When AuBi3 (space group P21/m) is calculated with r2SCAN+rVV10, the width of hyperbolic range is 0.00 eV and the mean interband ε2 from 800 to 2500 nm is 68.
When monoclinic Ni2PtCu2Ga2 (space group C2/m, #12) is calculated with r²SCAN, the unscreened plasma energy of free electrons is 5.65 eV, the least unscreened plasma energy over polarisations is 4.78 eV, the lowest plasmon is 16.49 eV, the plasmonic quality −ε1/ε2 at 633 nm is 0.27, the sunlight absorbed by an opaque piece is 36 % and the daylight through a 10 nm film is 25 %.